When a neutral Hg interstitial in CdHg6Te7 (space group P1) (28-atom cell) is calculated with PBEsol, the computed ε(lowest unoccupied) − ε(highest occupied) is 0.022 eV.
When CoIrCu₄In₆ (space group C2/m) is calculated with r2SCAN, the average volume per atom is 16.2 A^3/atom.
When Sr₃Ti₂O₆ (space group I4/mmm) is calculated with r2SCAN+SOC, the density of electronic states g(E) within roughly 0.4 eV on either side of the Fermi level is 0.332 states/eV per atom.
We ran HSE06 on a lead dopant on a lithium site in MgLi₃ (space group Pm3̄m) (substituted fraction x = 1/24) and found that its density of electronic states g(E) within roughly 0.4 eV on either side of the Fermi level is 0.334 states/eV per atom.